First-principles data

SG4 predicts that the (11-20) surface of Ta2W3Mo4 in P-3m1 (8.9 Å film) has a work function Φ of 4.56 eV. r2SCAN+D3(BJ) gives the (11-20) face of Sr2RhGa in #160 (6.4 Å thin film) a work function Φ of 2.91 eV. hybrid DFT (HSE06) predicts that the (110) face of BaGa2Ge2 in #63 (12.2 Å thin film) has a work function Φ of 3.06 eV. optB88-vdW predicts that the (001) face of NbW3Mo2 in #74 (9.0 Å thin film) has a work function Φ of 4.83 eV. hybrid DFT (HSE06) predicts that the (110) surface of Ir3Rh2 in I4/mmm (5.7 Å film) has a work function Φ of 5.21 eV. SOGGA predicts that the (110) face of Cs2TaBr6 in #225 (15.1 Å thin film) has a work function Φ of 3.73 eV. DFT-PBEsol gives a neutral Ta vacancy (13-fold site) in a sheet of Ta2Se (54-atom simulation cell) (remark: doubtful) a work function Φ of 3.92 eV. DFT-PBEsol gives the (111) face of AuCu3-type YTl3 in #221 (10.8 Å thin film) a work function Φ of 3.86 eV. DFT-PBEsol predicts that the (010) face of Fe9Ge in #12 (7.9 Å thin film) has a work function Φ of 4.95 eV. TM gives the (11-20) surface of SrCaPtAl in R3m (10.8 Å film) a work function Φ of 3.05 eV. DFT (LDA) gives the (100) face of YAu2Al2 in #139 (10.2 Å thin film) a work function Φ of 4.45 eV. hybrid DFT (HSE06) predicts that the (001) surface of Rh6Zn5B in Immm (18.4 Å film) has a work function Φ of 4.65 eV. DFT (r2SCAN) predicts that the (101) face of Y5CuGa4 in #123 (3.4 Å thin film) has a work function Φ of 3.50 eV. r2SCAN+SOC gives the (010) face of WMo2Si6 in #69 (7.8 Å thin film) a work function Φ of 4.57 eV. r2SCAN+D3(BJ) gives the (001) surface of SrN in C2/m (19.9 Å film) a work function Φ of 1.70 eV. rev-vdW-DF2 gives a neutral Hf vacancy (site 2 of 4) in a sheet of Hf4ZrSTe9 (30-atom simulation cell) (remark: doubtful) a work function Φ of 5.15 eV.